First-principles data

- silver titanium sulfide (Ag5TiS4) in #13: r2SCAN+rVV10 density 6.18 g/cm³, cohesive energy (E_coh) 3.75 eV per atom, electronic density of states at the Fermi level N(E_F) 0.17 per eV per atom
- KMgFeP2O8 in #14: r2SCAN+U density 3.07 g/cm³, energy above the convex hull of competing phases -8 meV/atom
- MnAcLa2PO3Te in #129: HSE06 density 6.65 g/cm³, energy above the convex hull of competing phases 4 meV/atom
- lanthanum aluminum zirconium oxide (LaAlZrO5) in #129: r²SCAN density 5.59 g/cm³, energy above the convex hull of competing phases 206 meV/atom, cohesive energy (E_coh) 6.88 eV per atom
- (C2H5ON)(As4O6) in #2: r2SCAN+D4 density 2.87 g/cm³
- manganese gallium sulfide (MnGa2S4) in #33: r²SCAN density 3.52 g/cm³, energy above the convex hull of competing phases -12 meV/atom, cohesive energy (E_coh) 3.88 eV per atom [observed: density 3.54 g/cm³ (β, quenched from 950-1000 C, X-ray density)]
- Co6SiP2 in I4/mmm: r2SCAN+rVV10 density 7.27 g/cm³, cohesive energy (E_coh) 4.97 eV per atom, electronic density of states at the Fermi level N(E_F) 0.608 per eV per atom
- Ca3CSe in Imm2: r²SCAN density 2.58 g/cm³, energy above the convex hull of competing phases 175 meV/atom, cohesive energy (E_coh) 4.13 eV per atom, electronic density of states at the Fermi level N(E_F) 0.12 per eV per atom
- copper molybdenum oxide (Cu2MoO6) in #60: r2SCAN+rVV10 density 5.88 g/cm³, energy above the convex hull of competing phases 111 meV/atom, cohesive energy (E_coh) 4.69 eV per atom
- bismuth tin chloride (BiSnCl5) in #2: r2SCAN+rVV10 density 4.66 g/cm³, energy above the convex hull of competing phases 3 meV/atom, cohesive energy (E_coh) 3.02 eV per atom
- cesium tin arsenide (CsSnAs) in #186: r²SCAN density 4.99 g/cm³, cohesive energy (E_coh) 2.73 eV per atom
- lithium niobium molybdenum boride (LiNbMoB6) in #160: r²SCAN density 5.56 g/cm³, energy above the convex hull of competing phases 9 meV/atom, cohesive energy (E_coh) 6.24 eV per atom, electronic density of states at the Fermi level N(E_F) 0.07 per eV per atom
- bismuth ruthenium oxide (Bi2RuO7) in #46: r2SCAN+rVV10 density 6.87 g/cm³, energy above the convex hull of competing phases 173 meV/atom, cohesive energy (E_coh) 4.11 eV per atom
- manganese telluride (MnTe2) in #227: r²SCAN density 6.14 g/cm³, energy above the convex hull of competing phases 12 meV/atom, electronic density of states at the Fermi level N(E_F) 0.38 per eV per atom [observed: MnTe2 (Pa-3): density 6.15 g/cm³ (from lattice constant)]
- CuIn3Si2 in P-1: r²SCAN density 5.90 g/cm³, energy above the convex hull of competing phases 66 meV/atom, cohesive energy (E_coh) 3.38 eV per atom, electronic density of states at the Fermi level N(E_F) 0.24 per eV per atom
- Mn2FeRuO6 in R-3: r2SCAN+U density 5.61 g/cm³, energy above the convex hull of competing phases 27 meV/atom